Calculated properties

crystal	symmetry	method	result	experiment
LiCrF₄	No. 13	DFT-PBE	max. atomic moment 2.33 Bohr magnetons; net magnetization 0.52 T; FM stabilisation energy against the most favourable competing order -0.3 meV per magnetic atom	-
perovskite NaSbO₃	No. 62	DFT-PBEsol	calculated minimum direct band gap 1.50 eV	NaSbO3 (ilmenite, R-3): band gap 3.6 eV
Cs₄Te	No. 221	DFT-PBE	E_f -0.54 eV/atom	-
Ba₅W₂O₁₁	No. 1	DFT-r2SCAN	calculated energy gap 3.76 eV	-